| Formula | Space group | System | Theory | Remark | Result |
|---|---|---|---|---|---|
| alpha-lead dioxide | - | Cl_O, 1 in 16 | HSE | - | substitution energy 1.2 eV |
| triclinic TaNb5As2P4 | P1, no. 1 | neutral As_Nb (site 3 of 5), 48-atom cell, from the pure elements | r²SCAN+SOC | doubtful: it includes the strain energy of another functional's geometry | defect formation energy 4.3 eV |
| monoclinic Ga2AlAsTe2S | Cm, no. 8 | - | r²SCAN | - | average distance from Te to its 2 nearest neighbors 2.644 Å; average distance from S to its 2 nearest neighbors 2.212 Å |
| Ge5Si3 | Amm2 | - | DD-PBE0 | - | theoretical largest energy gap near the Fermi level 0.593 eV; theoretical E_gap (HOMO-LUMO) 0.593 eV |
| Ca2PdAgP2 | Amm2 | - | EV93 | - | electronic density of states near the Fermi level (within about 0.4 eV) 0.283 states/eV per atom |
| SiO2 | P1 | Au substituting for Si (site 2 of 4), 1 in 8 | r²SCAN | - | total spin moment per cell 1 μ_B; maximum local spin moment 0.538 μ_B; median photon energy of the optical transitions 11.11 eV |
| Fe2Al3Si | Fd-3m | In substituting for Fe, 1 in 8 | rMS-RPBEl | doubtful: the average over energy may be far from the value at the Fermi level itself, and can even change the other way | electronic density of states near the Fermi level (within about 0.4 eV) 0.487 states/eV per atom |
| rhombohedral TaVMoC2 | R3m, no. 160 | - | GGA-PBEsol | - | electronic density of states near the Fermi level (within about 0.2 eV) 0.623 states/eV per atom; polycrystalline shear modulus in the Voigt-Reuss-Hill approximation 146.3 GPa; aggregate Young's modulus Y (VRH) 374.9 GPa; elastic stiffness coefficient c11 486.7 GPa; elastic stiffness coefficient c12 132.7 GPa; elastic stiffness coefficient c13 218.2 GPa |
| rhombohedral Ni3Cu(11-20) slab | R-3m, no. 166 | 6.2 Å film | HSE | - | electronic density of states near the Fermi level (within about 0.2 eV) 0.246 states/eV per atom; spin polarization near the Fermi level -0.32 %; maximum local spin moment 1.174 μ_B |
| cubic Ta3Al2C | P4132, no. 213 | N_C, 1 in 4 | HSE | doubtful | substitution energy -1.0 eV |
| AuCu5 | Cmmm | (010) surface, 11.0 Å film | DFT-LDA | doubtful: it includes the strain energy of another functional's geometry | surface energy 2.4 J m⁻² |
| tetragonal Ca2Pt4CuSi3 | P-4m2, no. 115 | neutral Ca_Si (4-fold site), 30-atom cell | HSE | - | electronic density of states near the Fermi level (within about 0.4 eV) 0.347 states/eV per atom |